| compound | symmetry | case | theory | remark | result | experiment |
|---|---|---|---|---|---|---|
| InSbSeTe2 | R3m, rhombohedral | V_Te^0 defect (next to 3 In), supercell size: 35 atoms, reference: pure elements | PBE+D3(BJ) | doubtful | formation energy E_f 1.50 eV | - |
| α-Fe | - | - | r2SCAN | - | D(E) averaged from about 0.4 eV below to about 0.4 eV above EF 0.777 states/eV per atom; spin polarisation in the vicinity of the Fermi level -64.88 %; maximum spin magnetic moment on a single atom 2.713 μ_B | ordered moment 2.18 μB (for Fe, net of 3d and 4s parts, neutron diffraction) |
| W2GeSi3 | Amm2 | (010) surface, 4.6 Å film | PBE | - | work function Φ 4.60 eV | - |
| ordered BaZr0.5Ti0.5O3 | Fm-3m, cubic | Cl_O defect, site fraction 1/24 | SevenNet-0 (machine-learned potential) | - | substitutional energy 2.74 eV | - |
| Fe2Co2PtNi (010) surface | Amm2, orthorhombic | 5.5 Å thick film | PBEsol | - | work function Φ 4.88 eV | - |
| LiYSe2 | R-3m, rhombohedral | Zr_Y defect, 25% Zr doping | PBE | doubtful | total magnetization of the cell 0.243 μ_B; maximum spin magnetic moment on a single atom 0.099 μ_B | - |
| ordered InP0.75As0.25 | Pm, monoclinic | Ge_P defect (site 3 of 3), site fraction 1/12 | PBE+D3 | doubtful: it includes the strain energy of another functional's geometry | substitutional energy 1.35 eV | - |
| Al5NP4 (100) surface | Imm2, orthorhombic | 5.6 Å thick film | PET-OMat-S+D3(BJ) (machine-learned potential) | - | surface energy 1.19 J m⁻² | - |
| half-Heusler LuNiSb (110) surface | - | 4.4 Å thick film | r2SCAN | doubtful: it includes the strain energy of another functional's geometry | surface energy 1.38 J m⁻² | - |
| Hf2TiS6 | C2/m | - | r2SCAN+D3(BJ) | - | a-axis length 13.14 Å; b 3.557 Å; cell parameter along the c axis 8.450 Å | - |
| ZrMoN2 | P3m1, trigonal | - | PBEsol | - | a-axis length 2.978 Å; cell parameter along the c axis 5.579 Å | - |
| C54 RuAl2 | - | Zn_Al defect, site fraction 1/16 | PBEsol | - | substitutional energy 1.13 eV | - |
| SnSi2Ge3 | P3m1, trigonal | - | LAK | - | D(E) averaged from about 0.4 eV below to about 0.4 eV above EF 0.031 states/eV per atom | - |
| ordered Al0.625In0.125Ga0.25Te0.375Se0.625 | Pm, monoclinic | - | PBE+D3(BJ) | - | average volume per atom 27.3 A^3/atom | - |
| rhombohedral BiFeO3 | R3c, rhombohedral | V_Fe^0 defect, supercell size: 30 atoms, reference: pure elements | PBE | - | formation energy E_f 3.04 eV | - |
| ordered W0.5Mo0.5Si2 (100) surface | C2/m, monoclinic | 3.9 Å thick film | PBEsol | - | D(E) averaged from about 0.2 eV below to about 0.2 eV above EF 1.130 states/eV per atom | - |